Simulation summary

Hf2Ti2Si3Ge (Pm) was studied in PBE (remark: doubtful: it includes the strain energy of another functional's geometry), where its energy of formation equals -0.70 eV/atom.

LuYAl2O6 (Imm2) was studied in PBEsol, where its energy of formation equals -3.37 eV/atom.

Ag4S3 (R-3m) was studied in PET-OMat-S (machine-learned potential), where its energy of formation equals 0.09 eV/atom.

Li2Ta2P3Cl3 (Amm2) was studied in PBEsol, where its energy of formation equals -0.65 eV/atom.

CsCl-type HgMn was studied in RPBE, where its energy of formation equals -0.07 eV/atom. Experimentally, it has a formation enthalpy of -1 kcal/mol.

Within PET-OMAD-S (machine-learned potential), NaZn2 (P6/mmm) is found to have an energy of formation of 0.09 eV/atom.

SnMoS2Se2 (Cm) was studied in MACE-MPA-0 (machine-learned potential) (remark: doubtful: it includes the strain energy of another functional's geometry), where its energy of formation equals -0.34 eV/atom.

TiCoPd3Si10 (R3m) was studied in PET-OMat-S (machine-learned potential), where its energy of formation equals -0.28 eV/atom.